First-principles data

a-SiO2 with a surface OH coverage of 4.1 per nm², reaction [C2H5O]* + MoO2Cl2 → Cl* + [C2H5O]MoO2Cl at a full inhibitor layer of ethanol (bound by EtOH + OH* → C2H5O* + H2O; 3.4 per nm²), less one molecule per cell,, at a gas pressure of 10 Pa, in a 1.45 nm² simulation cell
functional: transition-state theory on ωB97M-V//r2SCAN+rVV10
remark: not checked against measurements; one patch of a glass that a learned potential made; the slab has a lower form; with estimated vibrations
log10 of the net rate per site in s⁻¹ at 250 °C, ignoring competing reactions: -4.5
log10 of the net rate per site in s⁻¹ at 400 °C, ignoring competing reactions: -3.6
log10 of the net rate per site in s⁻¹ at 550 °C, ignoring competing reactions: -3.0